Calculated properties

r2SCAN predicts that the monoclinic ordered ZnSiAs₁.₅P₀.₅ (11-1) surface [No. 5] (top layer ZnSiAsP, then ZnAs and, on the other side, top layer SiAs, then ZnAs) has a γ_avg of 0.81 J m⁻², a bulk CBM minus lowest unoccupied surface-state energy of 0.71 eV and a mean tensile surface stress τ (in-plane average) of 0.8 N/m.

r2SCAN gives the tetragonal Zr₅Ge₄ (001) surface [No. 92] (top layer Zr, then Zr and Ge and, on the other side, top layer Zr, then Ge) a γ_avg of 1.82 J m⁻² and a mean tensile surface stress τ (in-plane average) of 1.6 N/m.

r2SCAN predicts that the tetragonal RuGa₃ (111) surface [No. 136] (top layer 2 Ga, then Ru and, on the other side, top layer Ga, then 2 Ga) has a γ_avg of 1.38 J m⁻² and a mean tensile surface stress τ (in-plane average) of 1.3 N/m.

r2SCAN gives the monoclinic Ca₅Rh₂ (001) surface [No. 15] (top layer a half layer of Ca, then Ca and CaRh) a γ_avg of 0.82 J m⁻² and a mean tensile surface stress τ (in-plane average) of 1.0 N/m.

r2SCAN predicts that the tetragonal BeZnSn₂As₄ (101) surface [No. 82] (top layer a half layer of Zn, then As) has a γ_avg of 0.83 J m⁻² and a mean tensile surface stress τ (in-plane average) of 1.0 N/m.

r2SCAN gives the orthorhombic ZnCoPdO₄ (101) surface [No. 74] (top layer Co, then Zn and, on the other side, top layer Zn, then 3 O) a γ_avg of 1.36 J m⁻² and a mean tensile surface stress τ (in-plane average) of -1.2 N/m.

r2SCAN gives the (101) surface of MgVRhIr [P4mm] (ending in half a plane of Mg over Ir and, on the other side, ending in half a plane of Mg over Rh) a γ_avg of 2.31 J m⁻² and a mean tensile surface stress τ (in-plane average) of 1.6 N/m.

r2SCAN predicts that the cubic EuPt₄In (111) surface [No. 216] (top layer a half layer of In, then Pt and, on the other side, top layer a half layer of In, then 3 Pt) has a γ_avg of 1.37 J m⁻² and a mean tensile surface stress τ (in-plane average) of 1.4 N/m.

r2SCAN predicts that the (110) surface of ZrRu3C [Pm-3m] (ending in ZrRuC over 2 Ru and, on the other side, ending in 2 Ru over ZrRuC) has a γ_avg of 2.91 J m⁻² and a mean tensile surface stress τ (in-plane average) of 2.2 N/m.

r2SCAN gives a (010) slab of orthorhombic W₄O₁₀(PO₄) [No. 19] (top layer WO₅ (out of W₃O₉), then W₂O₁₀P₂ and, on the other side, top layer W₂O₄ (out of W₃O₉), then W₃O₉ and W₂O₁₀P₂) a γ_avg of 1.82 J m⁻² and a mean tensile surface stress τ (in-plane average) of -1.7 N/m.

r2SCAN predicts that the (100) surface of ZrRuIrGa [F-43m] (ending in RuIr over ZrGa and, on the other side, ending in ZrGa over RuIr) has a γ_avg of 2.70 J m⁻² and a mean tensile surface stress τ (in-plane average) of 3.7 N/m.

r2SCAN gives the orthorhombic Sc₅Al (001) surface [No. 65] (top layer 3 Sc, then Sc₂Al and, on the other side, top layer Sc₂Al, then 3 Sc) a γ_avg of 1.25 J m⁻² and a mean tensile surface stress τ (in-plane average) of 1.1 N/m.